{"formula": "rhombohedral ZnIn4As4Se", "sg": "R3m", "xc": "PBEsol", "bulk modulus [GPa]": 56}
{"formula": "SrMgHfPt2", "sg": "I-4m2", "xc": "PBEsol", "bulk modulus [GPa]": 93}
{"formula": "orthorhombic BaAgO2", "sg": "Cmmm", "xc": "MACE-MPA-0 (machine-learned potential)", "bulk modulus [GPa]": 65}
{"formula": "monoclinic Sr2CuAgAl4Si2", "sg": "C2", "xc": "PBEsol", "remark": "doubtful: it relaxed to a cell whose proportions differ from the given one's by over 8%", "bulk modulus [GPa]": 73}
{"formula": "TiCoCuIn", "sg": "F-43m", "xc": "PET-OMat-S (machine-learned potential)", "bulk modulus [GPa]": 132}
{"formula": "trigonal Nb3Ta2Mo4", "sg": "P-3m1", "xc": "PBEsol", "bulk modulus [GPa]": 232}
{"formula": "Sr2LaNbO6", "sg": "C2/m", "xc": "MACE-MPA-0+D3(BJ) (machine-learned potential)", "bulk modulus [GPa]": 125}
{"formula": "tetragonal TiNi2B2", "sg": "I4/mmm", "xc": "SevenNet-l3i5 (machine-learned potential)", "bulk modulus [GPa]": 207}